Calculated properties

Tl2SBr6 (space group Fm-3m) by LC-ωPBE → ν_H 0.262, polycrystalline longitudinal sound velocity 2.176 km s⁻¹, transverse sound velocity v_t of the polycrystalline aggregate 1.236 km s⁻¹, elastic Debye temperature θ_D 131.2 K